First-principles data

r²SCAN+rVV10 gives a single Ag adatom on Si(111), with one F on each top Si atom (remark: may depend on the cell and k-mesh; an idealized termination) a d$_{min}$(adatom–F) at the lowest-energy adsorption site of 2.57 Å, a height h at the preferred adsorption site, above the top atom of the clean surface of -0.01 Å, a Bader charge in the ground-state adsorption site of 0.38 e and an adatom local spin magnetic moment, magnitude, by Hirshfeld analysis at the energetically most favourable site of 0.15 μ_B.